When Y$_6$Si$_2$AsS$_3$ (C2/m, #12) is calculated with r2SCAN, the resistivity times mean free path along worst axis is 39.3 ×10⁻¹⁶ Ω m².
When NdFe2Ge2 (I4/mmm) is calculated with r2SCAN, the reflectance (450 nm) is 40 %, the reflectance (550 nm) is 44 %, the reflectance (633 nm) is 48 % and the reflectance (650 nm) is 49 %.